First-principles data

Formula  Symmetry  Functional  Remark  Highest zone-center phonon [cm-1]
orthorhombic TiSnTe$_{4}$  P222$_{1}$  GGA-PBEsol  without LO-TO splitting  280
trigonal SnCdZnO$_{3}$  P$\bar{3}$m1  GGA-PBEsol  without LO-TO splitting  438